Calculated properties

- (101) Cu$_2$PdHf$_2$ surface in P4/mbm, 12.3 Å film: vdW-DF workfunction 3.4 eV